Calculated properties

crystal & symmetry & case & functional & result \\
\hline
ZnMgSe$_2$ & P$\bar{4}$m2, No. 115 & interstitial Al atom (Al$_{i}$), atomically ordered alloy & DD-RSH-CAM & minimum Al–Se interatomic distance in charge state +3 2.37 angstrom; minimum Al–Se interatomic distance in charge state +1 2.54 angstrom; minimum Al–Se interatomic distance in charge state 0 2.41 angstrom; minimum Al–Se interatomic distance in charge state -1 2.44 angstrom \\
monoclinic As$_2$Se$_3$ & - & interstitial Al atom (Al$_{i}$) & r²SCAN+rVV10 & minimum Al–Se interatomic distance in charge state -1 2.34 angstrom \\